DFT results

TiSi2 in Fddd, S trapped at a vacancy of Si by RPBE on rescaled r2SCAN geometries (remark: not checked against measurements) -> log₁₀ cv for 50% S trapping at 100 °C (cv in vacancies per host atom) -65.1, log₁₀ cv for 50% S trapping at 400 °C (cv in vacancies per host atom) -36.1, log₁₀ cv for 50% S trapping at 800 °C (cv in vacancies per host atom) -22.7
NiSi (nickel monosilicide) in Pnma, orthorhombic, bound S–vacancy pair, with the vacancy on the Ni site, by PBEsol on rescaled r2SCAN geometries (remark: not checked against measurements) -> log₁₀ cv for 50% S trapping at 100 °C (cv in vacancies per host atom) -27.5, log₁₀ cv for 50% S trapping at 400 °C (cv in vacancies per host atom) -15.4, log₁₀ cv for 50% S trapping at 800 °C (cv in vacancies per host atom) -9.8